Computed values

Calculations on AlMe2Cl adsorbed on bare α-Al2O3(0001) (coverage 0.73 per nm², intact) with r2SCAN+rVV10 yield a shortest bond from adsorbate Cl to surface Al of 2.26 Å, a shortest bond from adsorbate C to surface Al of 2.11 Å, a shortest bond from adsorbate Al to surface O of 1.86 Å, a largest change in Al-Cl bond length on adsorption of 0.349 Å, a largest change in Al-C bond length on adsorption of 0.282 Å and a largest change in C-H bond length on adsorption of 0.023 Å.